HgMn(SCN)₄ (I-4) | r²SCAN | atomic volume 20 Å³/atom
Sc₅Bi₂As (Pnma) | r²SCAN | mean Bader effective charge QB of Sc 1.23 e | mean Bader effective charge QB of Bi -1.94 e | mean Bader effective charge QB of As -2.28 e
Ta₃SnB₂ (P6₃/mmc) | r²SCAN | interband imaginary permittivity ε″ at 0.5 eV 31 | interband imaginary permittivity ε″ at 0.75 eV 42 | interband imaginary permittivity ε″ at 1 eV 27 | interband imaginary permittivity ε″ at 1.25 eV 23 | interband imaginary permittivity ε″ at 1.5 eV 23 | interband imaginary permittivity ε″ at 2 eV 19
SrMgPd₂Ga₂ (P-3m1) | r²SCAN | color coordinate L* 89 | CIE a* -6 | CIELAB b* (+ yellow, − blue) 27 | C* (CIELAB color) 28
NaLaHgF₆ (P3) | r²SCAN | Na-site Vzz 1.26 ×10²¹ V/m² | sodium electric field gradient (EFG) asymmetry parameter 0.00 | absolute value of eQV_zz/h at the sodium nucleus 3.17 MHz | Na NQR frequency ν_NQR (highest line) 1.59 MHz | La-site Vzz -2.79 ×10²¹ V/m² | lanthanum electric field gradient (EFG) asymmetry parameter 0.00
Cs₃Cu₂O₄ (Cmcm) | r²SCAN | hole effective mass along c 7.5 m_0
Ba₂Sr₃Sb₃ (P6₃/mcm) | r²SCAN+rVV10 | Ba-site Vzz 6.00 ×10²¹ V/m² | barium electric field gradient (EFG) asymmetry parameter 0.00 | absolute value of eQV_zz/h at the barium nucleus 34.2 MHz | Ba NQR frequency ν_NQR (highest line) 17.1 MHz | Sr-site Vzz -6.19 ×10²¹ V/m² | strontium electric field gradient (EFG) asymmetry parameter 0.50
SrAg₂ZnSn (Imm2) | r²SCAN | bulk elastic modulus 59 GPa